Simulation summary

The initial uptake of bis(cyclopentadienyl)ruthenium with no inhibitor on bare Ru(0001) versus amorphous SiO2 with 4.1 Si-CH3 per nm² (precursor at 10 Pa) was studied in transition-state theory on r2SCAN+rVV10 (no better than guessing on published processes) (remark: this method missed its lab check on sticking probabilities; first steps on ideal surfaces, not a film's selectivity; one patch of a glass that a learned potential made; the limits are for a further step that takes 1 s or no time; the slab may have a lower form; this approach missed its lab check on selectivity; uptake on Ru(0001) may be too high; uptake on methylated SiO2 may be too low), where its lower limit of log10 of the uptake rate on Ru(0001) over that on methylated SiO2 (150 °C) equals 53.6, its lower limit of log10 of the uptake rate on Ru(0001) over that on methylated SiO2 (250 °C) equals 44.1, its lower limit of log10 of the uptake rate on Ru(0001) over that on methylated SiO2 (350 °C) equals 37.6, its upper limit of log10 of the uptake rate on Ru(0001) over that on methylated SiO2 (150 °C) equals 63.1, its upper limit of log10 of the uptake rate on Ru(0001) over that on methylated SiO2 (250 °C) equals 54.2 and its upper limit of log10 of the uptake rate on Ru(0001) over that on methylated SiO2 (350 °C) equals 48.2.